Relaxed structures from a DFT study of interstitial Li at the P core of the 90° Shockley partial in GaP (F-43m)

They can include metastable forms and reference structures, such as a clean host or a free molecule. Learned potentials proposed many of the starting structures, and made any amorphous part.

The defect in the dipole's cell (Ga288LiP288, net moment 1 μB), relaxed in r2SCAN:
577
Lattice="18.8726 -18.9398 0.0166 21.1277 18.9398 -0.0294 0 0 15.4207" pbc="T T T"
P 21.751 -13.011 0.007
Ga 17.304 -12.223 0.009
P 10.553 -9.875 0.013
P 17.274 -9.858 0.008
P 23.923 -9.835 0.006
Ga 19.505 -9.072 0.009
P 19.537 -6.71 0.012
P 26.161 -6.711 0.011
Ga 28.379 -5.951 0.028
Ga 8.265 -5.886 0.012
Ga 15.094 -5.909 0.004
Ga 21.765 -5.917 0.012
P 21.871 -3.557 0.017
P 28.437 -3.596 0.033
P 8.179 -3.521 0.011
P 15.216 -3.546 0.002
Ga 3.663 -2.757 0.006
Ga 17.486 -2.763 0.009
Ga 24.097 -2.756 0.011
P 17.806 -0.412 0.011
P 24.361 -0.402 0.022
Ga 1.072 0.402 0.004
Ga 20.039 0.403 0.001
P 27.049 2.714 0.011
P 34.088 2.707 0.001
P 20.328 2.757 0.005
P 13.803 2.89 -0.003
Ga 16.003 3.607 0.003
Ga 22.574 3.557 0.006
P 29.417 5.837 0.021
P 16.072 5.948 0.007
P 22.68 5.92 0.003
Ga 18.279 6.721 0
Ga 24.92 6.702 0.007
Ga 31.664 6.665 -0.011
P 11.669 9.062 -0.011
P 18.298 9.072 -0.002
P 24.955 9.07 -0.003
Ga 13.88 9.822 0.021
Ga 20.508 9.866 -0.008
Ga 27.19 9.861 0.004
P 20.47 12.226 -0.017
P 27.166 12.232 -0.012
Ga 16.058 12.942 -0.011
Ga 22.683 13.018 -0.018
Ga 18.142 16.144 -0.022
P 3.324 -0.399 0.055
Ga 7.59 0.409 0.054
Ga 29.369 3.433 0.076
P 13.857 12.166 0.052
Ga 30.658 -2.895 0.185
Ga 13.39 0.593 0.223
P 31.258 -0.603 0.699
Ga 11.141 0.597 1.315
P 33.325 -0.607 1.625
P 11.764 -3.436 1.795
P 10.549 2.84 1.831
P 16.335 -16.171 1.928
Ga 18.548 -15.367 1.934
P 18.431 -13.01 1.933
P 25.042 -12.976 1.917
Ga 13.908 -12.26 1.934
Ga 20.647 -12.219 1.934
P 13.905 -9.872 1.931
P 20.613 -9.861 1.934
P 27.22 -9.854 1.921
Ga 16.151 -9.075 1.938
Ga 22.827 -9.064 1.936
Ga 29.442 -9.133 1.932
Ga 9.436 -9.04 1.944
P 29.434 -6.804 1.94
P 16.189 -6.701 1.944
P 22.855 -6.709 1.937
P 9.448 -6.64 1.934
Ga 18.436 -5.919 1.942
Ga 25.073 -5.93 1.935
Ga 11.706 -5.827 1.875
P 25.157 -3.571 1.934
P 4.829 -3.531 1.942
Ga 33.755 -2.925 1.916
Ga 20.8 -2.754 1.944
Ga 27.373 -2.81 1.944
Ga 14.111 -2.71 1.91
P 27.632 -0.448 1.882
Ga 23.303 0.413 1.933
Ga 37.814 0.414 1.903
P 4.074 2.767 1.92
P 17.035 2.76 1.932
P 23.668 2.762 1.939
Ga 32.829 3.426 1.916
Ga 25.953 3.533 1.944
Ga 6.24 3.62 1.89
Ga 19.254 3.556 1.935
Ga 12.714 3.68 1.906
P 32.787 5.831 1.91
P 19.358 5.916 1.929
P 26.04 5.905 1.937
P 12.762 6.004 1.928
Ga 14.981 6.719 1.933
Ga 21.579 6.715 1.93
Ga 8.367 6.751 1.878
P 14.988 9.059 1.942
P 21.614 9.078 1.923
P 28.331 9.059 1.93
Ga 17.193 9.841 1.929
Ga 23.839 9.872 1.923
P 17.16 12.191 1.923
P 23.814 12.238 1.913
Ga 19.356 12.997 1.915
Ga 26.042 13.042 1.917
P 19.255 15.355 1.901
Ga 21.444 16.165 1.899
P 21.158 18.529 1.907
Ga 31.632 -6.054 2.024
P 18.553 -3.555 1.951
Ga 7.059 -2.693 1.975
P 14.603 -0.387 1.984
P 21.065 -0.397 1.952
Ga 4.452 0.414 1.974
Ga 16.811 0.402 1.957
P 30.476 2.641 2.041
Ga 28.302 6.664 1.953
P 31.591 -3.719 2.137
P 6.741 -0.334 2.096
Ga 29.814 0.349 2.309
P 11.31 -0.355 3.544
P 36.629 -0.415 3.743
Ga 34.328 0.381 3.667
P 12.81 -6.639 3.835
Ga 10.742 -2.656 3.773
Ga 1.099 0.408 3.845
Ga 26.589 0.372 3.788
P 34.057 2.731 3.813
P 13.74 2.773 3.821
P 7.285 2.891 3.839
Ga 36.303 3.55 3.814
Ga 9.478 3.673 3.777
P 9.467 6.006 3.801
Ga 31.672 6.67 3.845
P 24.973 9.094 3.85
Ga 27.214 9.898 3.849
P 20.466 12.212 3.842
P 27.219 12.288 3.839
Ga 22.677 13.007 3.84
P 22.567 15.368 3.829
Ga 18.137 16.167 3.812
P 19.656 -16.173 3.861
Ga 21.857 -15.37 3.866
P 15.069 -13.026 3.855
P 21.747 -13.016 3.862
Ga 17.302 -12.23 3.859
Ga 23.949 -12.221 3.858
P 10.556 -9.871 3.867
P 17.277 -9.865 3.861
P 23.909 -9.872 3.861
Ga 19.508 -9.075 3.862
Ga 26.117 -9.104 3.854
Ga 12.79 -9.034 3.852
P 26.116 -6.768 3.862
P 19.545 -6.713 3.864
Ga 28.338 -6.084 3.865
Ga 15.076 -5.88 3.87
Ga 21.772 -5.916 3.864
Ga 8.336 -5.784 3.867
P 28.321 -3.767 3.856
P 21.885 -3.556 3.865
P 34.855 -3.626 3.855
P 15.167 -3.508 3.881
P 8.355 -3.368 3.871
Ga 3.645 -2.768 3.861
Ga 24.113 -2.764 3.86
Ga 17.458 -2.746 3.877
P 3.326 -0.406 3.865
P 17.781 -0.394 3.929
P 24.368 -0.405 3.854
Ga 13.521 0.401 3.899
Ga 20.031 0.407 3.899
P 27.061 2.712 3.884
P 20.33 2.762 3.867
Ga 15.953 3.548 3.855
Ga 22.573 3.566 3.863
P 16.046 5.904 3.858
P 22.686 5.93 3.858
P 29.42 5.853 3.903
Ga 18.26 6.693 3.857
Ga 24.928 6.72 3.858
Ga 11.673 6.753 3.854
P 18.289 9.049 3.853
P 11.667 9.084 3.86
Ga 13.89 9.802 3.877
Ga 20.499 9.852 3.851
P 13.877 12.134 3.906
Ga 16.057 12.958 3.853
Ga 29.391 3.459 3.961
Ga 30.444 -2.928 4.064
Ga 7.72 0.589 4.082
P 29.867 -0.619 4.591
Ga 9.964 0.593 5.186
P 27.817 -0.6 5.546
P 33.461 -0.468 5.626
Ga 37.742 0.399 5.691
P 10.521 2.837 5.688
Ga 8.372 6.745 5.745
P 19.247 15.368 5.745
P 21.136 18.54 5.727
P 16.307 -16.179 5.774
Ga 18.53 -15.379 5.785
P 18.421 -13.018 5.789
P 25.042 -12.974 5.798
Ga 13.947 -12.218 5.783
Ga 20.64 -12.228 5.791
P 20.607 -9.867 5.792
P 27.222 -9.853 5.782
P 13.926 -9.844 5.776
Ga 16.167 -9.062 5.787
Ga 22.821 -9.072 5.788
Ga 29.438 -9.111 5.807
Ga 9.437 -9.037 5.793
P 29.432 -6.776 5.814
P 16.205 -6.696 5.784
P 22.847 -6.718 5.793
P 9.448 -6.64 5.794
Ga 31.644 -6.052 5.842
Ga 25.066 -5.954 5.793
Ga 18.451 -5.915 5.791
Ga 11.703 -5.827 5.781
P 4.81 -3.556 5.781
P 18.575 -3.554 5.791
P 25.135 -3.601 5.796
P 11.753 -3.433 5.781
Ga 27.35 -2.908 5.773
Ga 20.823 -2.753 5.795
Ga 33.741 -2.835 5.761
Ga 7.028 -2.712 5.782
Ga 14.074 -2.687 5.83
P 21.13 -0.399 5.804
Ga 4.316 0.412 5.814
Ga 16.663 0.408 5.849
Ga 23.368 0.415 5.795
P 4.07 2.774 5.781
P 17.014 2.757 5.792
P 23.67 2.768 5.792
Ga 25.939 3.548 5.784
Ga 32.923 3.535 5.78
Ga 6.246 3.621 5.79
Ga 12.723 3.592 5.753
Ga 19.244 3.55 5.791
P 12.751 5.942 5.77
P 19.353 5.913 5.787
P 26.038 5.917 5.787
P 32.843 5.906 5.767
Ga 14.966 6.691 5.787
Ga 21.576 6.709 5.785
Ga 28.289 6.703 5.8
P 14.986 9.033 5.797
P 21.612 9.072 5.78
P 28.326 9.084 5.782
Ga 17.19 9.827 5.778
Ga 23.838 9.86 5.778
P 17.164 12.178 5.77
P 23.808 12.225 5.768
Ga 19.353 13.005 5.764
Ga 26.033 13.023 5.763
Ga 21.439 16.175 5.751
P 31.615 -3.715 5.9
P 6.513 -0.388 5.858
P 30.688 2.698 5.884
P 14.367 -0.331 5.95
Ga 31.316 0.395 6.122
P 9.795 -0.378 7.399
Ga 34.542 0.353 7.536
Ga 10.406 -2.681 7.623
P 36.756 -0.424 7.646
Ga 26.843 0.382 7.646
Ga 9.49 3.643 7.632
P 19.645 -16.175 7.715
Ga 21.847 -15.371 7.721
P 15.074 -13.017 7.714
P 21.75 -13.01 7.719
Ga 17.305 -12.222 7.719
Ga 23.945 -12.182 7.714
P 10.559 -9.859 7.723
P 17.278 -9.856 7.719
P 23.923 -9.834 7.717
Ga 12.801 -9.054 7.707
Ga 19.509 -9.068 7.721
Ga 26.139 -9.06 7.71
P 12.84 -6.675 7.689
P 19.547 -6.704 7.723
P 26.162 -6.709 7.722
Ga 28.381 -5.952 7.74
Ga 8.266 -5.885 7.723
Ga 15.099 -5.904 7.715
Ga 21.777 -5.911 7.724
P 28.441 -3.589 7.736
P 34.848 -3.649 7.676
P 8.179 -3.52 7.723
P 15.22 -3.542 7.714
P 21.899 -3.547 7.725
Ga 3.663 -2.757 7.718
Ga 17.492 -2.759 7.722
Ga 24.135 -2.754 7.726
P 17.814 -0.408 7.723
P 24.531 -0.405 7.658
Ga 1.066 0.402 7.715
Ga 20.051 0.404 7.715
P 27.11 2.733 7.678
P 34.084 2.703 7.686
P 7.332 2.784 7.697
P 20.332 2.759 7.719
P 13.8 2.891 7.71
Ga 29.413 3.492 7.75
Ga 16 3.61 7.717
Ga 22.579 3.56 7.721
Ga 36.305 3.557 7.687
P 16.069 5.95 7.72
P 22.682 5.921 7.716
P 29.428 5.877 7.716
P 9.461 5.979 7.667
Ga 11.671 6.726 7.697
Ga 18.277 6.724 7.714
Ga 24.924 6.697 7.72
Ga 31.678 6.687 7.696
P 11.666 9.061 7.709
P 18.297 9.075 7.712
P 24.957 9.066 7.71
Ga 13.885 9.798 7.722
Ga 20.506 9.869 7.705
Ga 27.19 9.864 7.712
P 13.868 12.132 7.744
P 20.469 12.229 7.696
P 27.166 12.234 7.699
Ga 16.056 12.944 7.689
Ga 22.683 13.02 7.694
P 22.576 15.381 7.682
Ga 18.135 16.148 7.673
P 3.321 -0.399 7.766
Ga 7.591 0.409 7.769
Ga 30.674 -2.917 7.884
Ga 13.387 0.595 7.936
P 31.294 -0.615 8.291
Ga 11.138 0.598 9.033
P 33.333 -0.609 9.3
P 11.766 -3.434 9.506
P 10.547 2.841 9.544
P 16.325 -16.176 9.634
Ga 18.539 -15.37 9.644
P 18.429 -13.012 9.644
P 25.042 -12.973 9.629
Ga 13.914 -12.258 9.642
Ga 20.646 -12.219 9.646
P 13.91 -9.869 9.641
P 20.617 -9.859 9.646
P 27.217 -9.848 9.634
Ga 16.155 -9.072 9.648
Ga 22.832 -9.059 9.648
Ga 29.434 -9.117 9.65
P 22.866 -6.702 9.65
P 9.45 -6.638 9.646
Ga 11.708 -5.825 9.586
Ga 33.753 -2.929 9.611
Ga 14.112 -2.709 9.62
P 21.131 -0.396 9.633
P 27.711 -0.432 9.65
Ga 23.404 0.402 9.597
Ga 37.769 0.405 9.595
P 4.074 2.768 9.631
P 17.035 2.763 9.643
P 23.702 2.755 9.638
Ga 32.833 3.428 9.608
Ga 25.995 3.5 9.645
Ga 6.239 3.622 9.602
Ga 19.255 3.559 9.646
Ga 12.712 3.681 9.619
P 32.796 5.836 9.613
P 19.358 5.918 9.641
P 26.056 5.883 9.641
P 12.761 6.005 9.641
Ga 14.98 6.721 9.648
Ga 21.58 6.716 9.642
Ga 28.304 6.679 9.65
Ga 8.366 6.756 9.591
P 21.614 9.079 9.635
P 28.333 9.068 9.639
Ga 17.188 9.848 9.639
Ga 23.84 9.871 9.634
P 17.152 12.2 9.632
P 23.813 12.238 9.625
Ga 19.349 13.004 9.623
Ga 26.041 13.041 9.629
P 19.242 15.361 9.606
Ga 21.432 16.168 9.606
P 21.128 18.531 9.604
Ga 9.44 -9.036 9.655
P 29.427 -6.784 9.663
P 16.195 -6.698 9.654
Ga 31.645 -6.093 9.705
Ga 18.443 -5.916 9.652
Ga 25.085 -5.917 9.651
P 18.568 -3.55 9.658
P 25.188 -3.557 9.654
P 4.828 -3.532 9.654
Ga 20.82 -2.75 9.651
Ga 27.414 -2.792 9.673
Ga 7.058 -2.693 9.687
P 14.604 -0.386 9.693
Ga 4.448 0.414 9.685
Ga 16.811 0.405 9.665
P 30.486 2.682 9.702
P 14.986 9.06 9.658
P 31.618 -3.785 9.8
P 6.738 -0.334 9.808
Ga 29.927 0.359 9.891
P 11.313 -0.356 11.258
Ga 34.279 0.347 11.386
P 12.812 -6.638 11.545
Ga 10.742 -2.657 11.484
P 36.618 -0.414 11.46
Ga 1.081 0.406 11.546
P 34.038 2.708 11.516
P 13.741 2.773 11.532
P 7.285 2.893 11.549
Ga 36.287 3.532 11.524
Ga 9.477 3.676 11.489
P 9.467 6.009 11.512
Ga 22.672 13.01 11.549
P 22.558 15.37 11.537
Ga 18.129 16.174 11.523
P 19.652 -16.173 11.57
Ga 21.854 -15.367 11.575
P 15.063 -13.038 11.566
P 21.75 -13.011 11.573
Ga 17.297 -12.236 11.57
Ga 23.952 -12.21 11.569
P 10.562 -9.87 11.578
P 17.276 -9.869 11.571
P 23.92 -9.857 11.573
Ga 19.506 -9.077 11.573
Ga 26.129 -9.074 11.567
Ga 12.794 -9.032 11.562
P 19.547 -6.715 11.574
P 26.142 -6.731 11.58
Ga 28.356 -5.985 11.589
Ga 15.078 -5.879 11.578
Ga 21.774 -5.916 11.576
Ga 8.336 -5.785 11.579
P 28.386 -3.651 11.607
P 21.893 -3.557 11.575
P 34.845 -3.615 11.567
P 15.171 -3.507 11.588
P 8.355 -3.368 11.582
Ga 3.638 -2.767 11.57
Ga 24.125 -2.769 11.585
Ga 17.463 -2.745 11.58
P 3.313 -0.406 11.57
P 17.799 -0.394 11.623
P 24.372 -0.413 11.559
Ga 26.611 0.301 11.633
Ga 13.524 0.401 11.61
Ga 20.058 0.403 11.58
P 27.093 2.692 11.611
P 20.342 2.759 11.568
Ga 29.419 3.537 11.625
Ga 15.952 3.551 11.566
Ga 22.59 3.553 11.566
P 16.045 5.908 11.573
P 22.693 5.921 11.562
P 29.428 5.896 11.611
Ga 18.258 6.697 11.567
Ga 24.936 6.708 11.562
Ga 31.693 6.673 11.554
Ga 11.672 6.76 11.565
P 11.666 9.091 11.57
P 18.286 9.054 11.563
P 24.975 9.085 11.556
Ga 13.889 9.812 11.594
Ga 20.496 9.856 11.561
Ga 27.215 9.895 11.562
P 13.87 12.144 11.621
P 20.46 12.216 11.551
P 27.219 12.285 11.551
Ga 16.049 12.97 11.562
Ga 30.559 -2.855 11.7
P 30.957 -0.589 11.718
Ga 7.72 0.59 11.793
Li 29.183 0.938 12.534
Ga 9.963 0.593 12.895
Ga 37.739 0.393 13.403
P 10.521 2.837 13.398
P 21.135 18.54 13.44
P 16.3 -16.184 13.487
Ga 18.524 -15.382 13.495
P 18.42 -13.021 13.5
P 25.044 -12.971 13.508
Ga 13.938 -12.233 13.494
Ga 20.639 -12.228 13.501
P 13.92 -9.855 13.486
P 20.608 -9.867 13.502
P 27.225 -9.844 13.492
Ga 16.162 -9.069 13.496
Ga 22.822 -9.068 13.498
Ga 29.438 -9.091 13.512
Ga 9.438 -9.042 13.506
P 29.437 -6.755 13.522
P 16.201 -6.702 13.494
P 22.849 -6.715 13.506
P 9.448 -6.644 13.505
Ga 18.446 -5.919 13.499
Ga 25.066 -5.935 13.507
Ga 11.703 -5.829 13.491
P 4.807 -3.557 13.489
P 18.568 -3.558 13.497
P 25.152 -3.59 13.521
P 11.755 -3.434 13.49
Ga 20.816 -2.758 13.501
Ga 27.356 -2.798 13.523
Ga 33.76 -2.829 13.499
Ga 7.026 -2.711 13.491
Ga 14.076 -2.688 13.538
P 27.694 -0.517 13.541
P 33.602 -0.459 13.46
P 21.11 -0.403 13.504
Ga 4.31 0.412 13.519
Ga 16.674 0.405 13.549
Ga 23.343 0.409 13.501
P 4.07 2.775 13.489
P 17.018 2.756 13.497
P 23.676 2.761 13.5
Ga 19.249 3.546 13.493
Ga 25.951 3.543 13.51
Ga 32.928 3.497 13.489
Ga 6.245 3.624 13.499
Ga 12.724 3.593 13.463
P 12.752 5.943 13.477
P 19.356 5.91 13.493
P 26.037 5.912 13.498
P 32.833 5.877 13.484
Ga 14.965 6.7 13.501
Ga 21.58 6.704 13.49
Ga 28.286 6.694 13.531
Ga 8.373 6.753 13.454
P 14.982 9.045 13.516
P 21.612 9.069 13.486
P 28.327 9.077 13.497
Ga 17.188 9.833 13.489
Ga 23.838 9.858 13.484
P 17.158 12.183 13.481
P 23.806 12.224 13.474
Ga 19.348 13.008 13.476
Ga 26.032 13.022 13.473
P 19.24 15.37 13.457
Ga 21.433 16.175 13.462
Ga 31.643 -6.013 13.561
P 31.618 -3.676 13.615
P 6.508 -0.387 13.565
P 30.665 2.669 13.614
P 14.375 -0.332 13.656
Ga 31.404 0.315 13.836
P 9.793 -0.379 15.105
Ga 10.405 -2.68 15.331
Ga 34.622 0.378 15.342
Ga 9.491 3.643 15.341
P 19.646 -16.175 15.424
Ga 21.847 -15.372 15.43
P 15.073 -13.015 15.427
Ga 23.945 -12.183 15.424
Ga 12.795 -9.063 15.417
Ga 26.138 -9.06 15.419
P 12.835 -6.682 15.399
P 34.855 -3.655 15.408
P 36.811 -0.425 15.396
Ga 26.608 0.365 15.357
P 7.333 2.785 15.405
Ga 36.31 3.562 15.402
P 9.463 5.981 15.374
Ga 11.674 6.727 15.402
P 22.577 15.38 15.39
